DFT results

Within transition-state theory on HSE06-D3(BJ)//r2SCAN+rVV10, (1-ethyl-1,4-cyclohexadiene)(ethylbenzene)ruthenium adsorbed on (0001) surface of β-Si₃N₄ with 6.0 OH and 6.0 NH groups per square nanometre (lateral cell area 1.50 nm², under 10 Pa of gas) (remark: not checked against measurements; the slab has a lower form) is found to have a log10(θ) at adsorption-desorption equilibrium for the intact molecule, 250 °C, reactions ignored of -6.2.

Within HSE, O_i in an a-Al₂O₃ stack with TiN(001) electrodes on both sides (1.9 Å from the outermost atomic plane of the electrode at interface 1, 8.6×10¹³ cm⁻²) (remark: one site in one model; the defect moves or rebonds away from this site) is found to have a defect-induced gain in Bader electrons of the electrode of -1.26 and a Bader charge on O of -1.57 e.